{"formula": "amorphous Ge21Sb5Te74", "xc": "r²SCAN+rVV10", "remark": "a learned potential made the glass", "density (d) [g/cm³]": 5.504, "E [GPa]": 19.7, "average coordination number Z": 2.60, "average bond length d_avg [angstrom]": 2.736, "energy of formation from the elements [eV per atom]": 0.0571}